Calculated properties

compound	symmetry	system	method	result
Hf2 S5 Te3 Zr2	P1	neutral $\mathrm{Te_{S}}$ (site 4 of 5), 24-atom simulation cell	vdW-DF3-opt2	density of states within about 0.4 eV of the Fermi level 0.203 states/eV per atom
C3 Cu2 K2 Si1	I4mm	-	HSE	formation energy 0.48 eV/atom